Simulation summary

## Y2MgSe4 (P2/m)
r²SCAN+rVV10 results
D_calc: 4.79 g/cm^3
decomposition energy (negative if stable): 46 meV atom⁻¹
cohesive energy: 4.98 eV per atom

## HfTcSi (P-62m)
DFT (LDA) results
D_calc: 11.19 g/cm^3
D(EF): 0.28 per eV per atom

## V6RhSi (Pm-3)
DFT (r2SCAN) results
D_calc: 6.93 g/cm^3
decomposition energy (negative if stable): 23 meV atom⁻¹
cohesive energy: 5.18 eV per atom
D(EF): 1.14 per eV per atom

## RbNaZn2Bi2 (P-3m1)
DFT (r2SCAN) results
D_calc: 5.81 g/cm^3
decomposition energy (negative if stable): 6 meV atom⁻¹
cohesive energy: 1.88 eV per atom
D(EF): 0.01 per eV per atom

## ScRh2In (P4/mmm)
DFT (r2SCAN) results
D_calc: 9.31 g/cm^3
cohesive energy: 5.24 eV per atom
D(EF): 0.112 per eV per atom

## Sr2(BH4)I3 (Pm)
DFT (LDA) results
D_calc: 4.01 g/cm^3

## fergusonite LuNbO4 (C2/c)
DFT (r2SCAN) results
D_calc: 7.74 g/cm^3
decomposition energy (negative if stable): -105 meV atom⁻¹
cohesive energy: 7.11 eV per atom

## RbAgSe (Pnma)
r²SCAN+rVV10 results
D_calc: 4.05 g/cm^3
decomposition energy (negative if stable): 57 meV atom⁻¹
cohesive energy: 2.98 eV per atom